[Ba(HPO4)(H2O)7] (solvent: water), distorted dodecahedral, singlet, ligand bound by 1 phosphoryl O, protonated at phosphoryl O; ligand, in any protonation state: phosphate
functional: B3LYP-D4/C-PCM with no outer waters
r(Ba–O_phosphoryl): 2.685 Å
shortest Ba–O(water) distance: 2.805 Å
longest Ba–water bond distance: 2.912 Å